Compound, Symmetry, Case, Method, Remark, κ_lat(300 K) at a defect concentration of 1×10²¹ cm⁻³ [W m-1 K-1]
4H-SiC, P63mc, "Sn on Si's site, 4H polytype, hexagonal (h) Si site, neutral, averaged over directions", PBEsol (partly with r2SCAN force constants) + T-matrix and Boltzmann transport, "the same calculation in r2SCAN missed its lab check; rough, as it's largely extrapolated to long waves; from a small supercell, whose images affect the defect strongly", 55.9